Crystal	System	Theory	Remark	Result
non-crystalline In-Ga oxide of metal composition In:Ga = 1:2	O atom (bonded to 3 Ga; 3.72 Å from the defect) at an O vacancy holding one H (charge +1; as H on metal; the missing O was bonded to 1 In and 2 Ga; nearest metals Ga at 1.9 Å, In at 2.2 Å, Ga at 2.3 Å, Ga at 3.1 Å and Ga at 3.7 Å)	r2SCAN	such values missed their lab check; a learned potential made the glass	electric quadrupole coupling constant C_Q of the O-17 nucleus 6.70 MHz; asymmetry parameter η of the electric field gradient tensor 0.26
GaN	beryllium at the gallium position adjacent to a vacant nitrogen site, charge +2, atom: N with 1 Be at 1.69 Å and 3 Ga at 1.95 to 1.98 Å, 1.7 Å from the defect	PBEsol ΔSCF on r²SCAN geometries	such values missed their lab check	N 1s core-level shift (CLS) referenced to the ideal bulk crystal 0.42 eV
bare (0001) β-Si₃N₄	C atom (bonded to 2 H and C, and to Si of the surface) of intact adsorbed C2H4, surface concentration Γ = 0.67 nm⁻²	r²SCAN ΔSCF on r²SCAN+rVV10 geometries	its lab check passed, but had no case like this; the surface is metastable, as it has a lower form	binding energy Eb of the carbon 1s level with respect to the vacuum level of the surface without adsorbates (calibrated to one measured line) 289.38 eV
reaction Ru(dmpd)2(g) + 13 O3(g) → Ru(s) + 14 CO2(g) + 11 H2O(g)	dmpd: 2,4-dimethylpentadienyl	optB88-vdW//rev-vdW-DF2	this method missed its lab check, putting depositions too far uphill	ΔE_rxn (electronic) -98.49 eV; ΔG_rxn (200 °C, each gas at 1 bar) -105.43 eV; ΔG_rxn (300 °C, each gas at 1 bar) -106.98 eV; ΔG_rxn (400 °C, each gas at 1 bar) -108.51 eV